Simulation summary

α-cristobalite SiO2(101) with 4.9 F per nm², etch step (*O)SiF3 + HCl(g) → *OH + SiClF3(g) (HCl breaking the last Si-O back bond; once the site has reacted with 2 HF), 1.63 nm² cell by transition-state theory on HSE06-D3(BJ)//r2SCAN+rVV10 (remark: r2SCAN+rVV10 missed its lab check on barriers) => log10 of the rate of passage through the TS in s⁻¹ per free site from the gas-phase reactant at 1 Torr and 25 °C -16.7, log10 of the rate of passage through the TS in s⁻¹ per free site from the gas-phase reactant at 1 Torr and 250 °C -8.8, log10 of the rate of passage through the TS in s⁻¹ per free site from the gas-phase reactant at 1 Torr and 600 °C -4.5, log₁₀[k(25 °C)/s⁻¹] for reaction from the adsorbed complex -11.1, log₁₀[k(250 °C)/s⁻¹] for reaction from the adsorbed complex -1.6
atomic F adsorbed on bare GaN(10-10), coverage 1.01 per nm² by r2SCAN+rVV10 => shortest bond from adsorbate F to surface Ga 1.76 Å
antipolar orthorhombic (Pbca) Hf$_{0.5}$Zr$_{0.5}$O$_2$ doped with 18.8 cat.% In, charge-compensated by oxygen vacancies on 4.69% of the O sites, zero pressure, one Hf$_{13}$Zr$_{13}$In$_6$O$_{61}$ SQS by DFT (PBEsol) (remark: not checked against measurements) => minimum pseudocubic lattice parameter 5.053 Å, intermediate pseudocubic lattice parameter 5.096 Å, largest pseudocubic lattice parameter 5.203 Å
hydroxylated m-ZrO$_2$($\bar{1}$11) slab with 4.5 bridge-bonded OH per nm² of surface, surface O atom (bonded to Zr, and to Zr of the adsorbate; 0.6 Å above the adsorbate-free surface's top heavy atom) beside the adsorbed product of the step (O)2Zr(NMe2)2* + H2O → (O)2Zr(NMe2)(OH)* + HNMe2 (earlier: Zr(NMe2)4 binds at O-H and loses NMe2 as HNMe2, then the grafted group loses NMe2 as HNMe2 to another O-H), at a coverage of 0.75/nm² by r2SCAN on r2SCAN+rVV10 geometries (remark: the product may have lower forms) => ground-state QTAIM charge of O -1.22 e, Bader charge on O in the core-hole state, including the charge of the hole -0.74 e
α-Al$_2$O$_3$ (No. 167), gold interstitial defect, μ$_{tot}$(q = +3) = 0 μB, μ$_{tot}$(q = +2) = 1 μB, q = +2 in a metastable atomic configuration by hybrid DFT (HSE06) (remark: the same atoms are lower as another defect) => ε(3+/2+) − E$_v$ 2.05 eV, E$_c$ − ε(3+/2+) 6.06 eV
H interstitial defect in a low-density amorphous InGaZnO$_4$ network (4.75 g cm⁻³), simulation cell of 168 atoms, sample ID 3 by HISS + transition-state theory with r2SCAN prefactors (remark: a learned potential made the glass; the activation energy is too high, to judge by measurements) => defect diffusivity at 100 °C in charge state +1, as log10(D in cm²/s) -25.6, defect diffusivity at 200 °C in charge state +1, as log10(D in cm²/s) -20.6, defect diffusivity at 300 °C in charge state +1, as log10(D in cm²/s) -17.3, defect diffusivity at 400 °C in charge state +1, as log10(D in cm²/s) -15.0
rupture of the Si–N bond of SiF$_3$-NHSiH$_3$ (a molecular model of silicon nitride) by the HF$_2$⁻ anion together with the NH$_4$⁺ cation in water, microsolvated by 3 additional H2O, c(preassociated etchant) = 1 mol/L, associative path by PBE0-D3(BJ)/SMD//B3LYP-D4 (remark: this method missed its lab check) => G$_{rel}$ of the reactant complex (RC) at 25 °C, with the infinitely separated reactants set to zero 23.6 kJ mol⁻¹, ΔG for forming the first intermediate, an adduct, from the separate reactants at 25 °C -14.5 kJ mol⁻¹, ΔG(separated reactants → TS2) at 25 °C with 2 H transfers in TS2 6.1 kJ mol⁻¹, Gibbs free energy of the second intermediate (adduct) relative to the separated reactants at 25 °C -5.6 kJ mol⁻¹, ΔG‡ for Si-F bond formation via TS3 measured from the separated reactants at 25 °C 5.5 kJ mol⁻¹, G(INT3, adduct) − G(separated reactants) at 25 °C -69.9 kJ mol⁻¹
hydrogen-free silicon oxycarbide glass with 9 atomic percent carbon (simulated as Si$_{42}$C$_{10}$O$_{64}$), one NH3 molecule, at one supercell's bottleneck, ringed by 9 Si and 9 O atoms and centred 2.38 Å from the nearest atom of the empty host, with a closest H–O contact of 2.22 Å by transition-state theory on r2SCAN+rVV10 (remark: not checked against measurements; the glass is a bond-switching model; may hold only below about 10^-3 Pa; for the intact gas, which may also react with the glass; uncertain by an order of magnitude or more; a real film may be far more permeable) => log₁₀[P/(mol m⁻¹ s⁻¹ Pa⁻¹)] (that cell, dilute gas, 25 °C) -20.8
Al_Ga with added F near the a-Al$_2$O$_3$/a-InGaZnO$_4$ interface, 0.4 Å deep in a-InGaZnO$_4$, measured from interface 1 by DFT (r2SCAN) (remark: one site in one model; the glass itself may hold the carrier; includes a wider rearrangement of the stack; the same calculation in HSE06 missed its lab check) => E(+1/-1) − E$_V$, with E$_V$ of amorphous InGaZnO$_4$ 0.59 eV
wurtzite ZnO (No. 186), copper dopant on a zinc site complexed with a zinc-site vacancy, charge 0, spin 3/2, about C1 symmetry, nucleus: Cu with 4 O at 1.82 to 1.94 Å, part of the defect and with the most spin by DD-PBE0 on HSE06 geometries (remark: transition-metal guests' couplings missed their lab check; sensitive to the k-mesh; much of the isotropic part may be the PAW potential's error; rough, as it's sensitive to the k-mesh; the orbital term is left out, and may be large) => isotropic ⁶³Cu HFCC -161 MHz
HI on clean Cu(111), coverage 1.14 per nm², reacted: split into I (on Cu) and H (on Cu), 1 I-H bond opened by RPBE (remark: the same calculation in r2SCAN+rVV10 missed its lab check; other products may be lower) => energy of reactive adsorption from the gas phase, negative for exothermic adsorption -1.38 eV
dissociation step *Mo(CO)4 → *Mo(CO)3 + *CO on the (111) facet of Mo by RPBE//rev-vdW-DF2 (remark: this method puts whole depositions too far uphill) => ΔE of reaction with adsorbates at infinite separation -0.68 eV